Calculations on AgZnCdTlS₄ (space group Aem2) with DFT (PBEsol) yield an atomic volume of 23.3 Å³/atom.
Calculations on Sc₆Zn₅Si (space group Cmmm) with DFT (r2SCAN) (remark: doubtful: the average over energy may be far from the value at the Fermi level itself, and can even change the other way) yield a DOS near EF (about ±0.4 eV) of 0.635 states/eV per atom.
With DFT (r2SCAN), we obtain for CoGe2 (space group Cmce) (-1% uniaxial strain along [100]) a longest Co–X distance (X = first-shell neighbor) of 2.505 Å and an average transverse strain of 0.265 %.
Calculations on Ge₂MnTe₄ (space group R-3m) with r2SCAN+rVV10 yield an a of 3.997 Å, a cell parameter along the c axis of 41.35 Å, a crystal density of 6.189 g/cm^3, an average distance from each atom to its closest neighbor of 2.761 Å, a shortest bond length from Mn to its first coordination sphere of 2.769 Å and a longest Mn–X distance (X = first-shell neighbor) of 2.769 Å.
With DFT (PBEsol), we obtain for Sr₂Pd₄ZnPb₃ (space group P-4m2) a DOS near EF (about ±0.2 eV) of 0.507 states/eV per atom.
With HSE06+D3, we obtain for GaSF (space group P3m1) (at 0.5 GPa) a calculated direct band gap of 4.612 eV and a direction-averaged hole mass mh (harmonic mean) of 0.557 mₑ.
With DFT (r2SCAN), we obtain for Co6PtGe4 (space group P3m1) a total magnetic moment per atom of 0.60 μ_B/atom.
Calculations on TaNiPt (space group C2/m) (at p = 1.5 GPa) with BLYP yield a calculated E_gap of 0.00 eV.
With PET-OMAD-S (machine-learned potential), we obtain for Hg₂Al₃ (space group P-3m1) a lowest optical-branch frequency at the BZ center (negative for an imaginary mode) of 31.28 cm^-1.
With DFT (r2SCAN), we obtain for MgHgS2 (space group P3m1) (at 2 GPa) an atomic volume of 23.6 Å³/atom.
Calculations on PtAu₄Ag₄ (space group I4/mmm) with DFT (r2SCAN) yield an atomic volume of 17.1 Å³/atom.
Calculations on Cs₂KMoF₆ (space group Fm-3m) with DD-r2SCANH yield a maximum local spin moment of 2.636 μB.
Calculations on La₅RuSe₄ (space group I4/m) with DFT (LDA) yield a DOS near EF (about ±0.2 eV) of 0.911 states/eV per atom.
Calculations on MnCr₃Co (space group I4mm) with DFT (r2SCAN) (remark: doubtful) yield a crystal density of 6.981 g/cm^3, an average distance from each atom to its closest neighbor of 2.543 Å, an a of 2.957 Å, a cell parameter along the c axis of 14.69 Å and a Cr-site bond length averaged over the 8 nearest neighbours of 2.551 Å.
Calculations on ScYAsSb (space group R3m) with HISS yield a lowest optical-branch frequency at the BZ center (negative for an imaginary mode) of 132.5 cm^-1.
Calculations on CoPtNi (space group P3m1) ((11-20) plane strained biaxially by -1.5%) with EAM (force field) yield an atomic volume of 12.0 Å³/atom.
Calculations on Sc₄AsTeSe₃ (space group P-1) (ordered, space group P-1, 44% unlike pairs) with hybrid DFT (HSE06) (remark: doubtful: it includes the strain energy of another functional's geometry) yield a formation energy from the elements of -1.67 eV atom⁻¹.
With PET-OMAD-S (machine-learned potential), we obtain for Ta₅Cr₂ (space group R-3m) ((0001) plane strained biaxially by +0.75%) an atomic volume of 15.9 Å³/atom.
Calculations on Ti₄N₂O₅ (space group I4cm) with DFT (PBEsol) yield an ε(0) of 46.2.
Calculations on γ-TiCu (applied [001]–[100] shear of +0.75%) with DFT (LDA) yield a calculated E_gap of 0.00 eV.
Calculations on Cu₂TlAlSe₄ (space group I-42m) with SevenNet-0 (machine-learned potential) yield an atomic volume of 24.5 Å³/atom.
Calculations on Ba₂ZnS₃ (space group Pnma) ((001) plane strained biaxially by +0.8%) with optB88-vdW yield a direction-averaged hole mass mh (harmonic mean) of 0.692 mₑ.
With HSE12s, we obtain for SrCu4Sn2 (space group I4/mcm) an atomic volume of 19.1 Å³/atom.
Calculations on Sr₂Mo₂CP₂ (space group C2/m) ((100) plane strained biaxially by +2%) with DFT (PBEsol) yield a DOS near EF (about ±0.2 eV) of 0.695 states/eV per atom, an E(ε) − E(0) of 5.497 meV per atom and a half-trace of the in-plane stress tensor (compression negative) of 2.242 GPa.
Calculations on TiRuPtZn (space group F-43m) with DFT (PBEsol) yield a crystal density of 12.19 g/cm^3, an average distance from each atom to its closest neighbor of 2.626 Å, an a of 6.066 Å and a Ru-site bond length averaged over the 8 nearest neighbours of 2.626 Å.
With MS-PBEl, we obtain for ordered Mg₀.₂Cd₀.₄Hg₀.₄Se (space group I-4m2) an electron band mass of 0.05 mₑ.
Calculations on GaAl6Sb4As3 (space group R3m) (-1.5% biaxial strain in the (0001) plane) with PET-OMAD-S (machine-learned potential) yield an atomic volume of 25.7 Å³/atom.
Calculations on ordered Hg₀.₃₇₅Mg₀.₆₂₅S₀.₈₇₅Se₀.₁₂₅ (space group P3m1) with DFT (PBEsol) yield a lowest optical-branch frequency at the BZ center (negative for an imaginary mode) of 16.98 cm^-1.
Calculations on LaHg₂Zn (space group Fm-3m) with DFT (PBEsol) yield a B0 of 69 GPa.
With hybrid DFT (HSE06), we obtain for SnPo (space group F-43m) a C11 of 23.59 GPa, a C12 of 24.31 GPa and a C44 of -10.45 GPa.
With PET-OMAD-S (machine-learned potential), we obtain for LaTa₂Ge₂ (space group I4/mmm) a B0 of 112 GPa.
With PET-OMat-S (machine-learned potential), we obtain for V₃IrN (space group Pm-3m) a polycrystalline longitudinal sound velocity of 6.101 km/s, a transverse wave speed cT in a polycrystalline solid of 2.868 km/s and an elastic-constant Debye temperature TD of 419.8 K.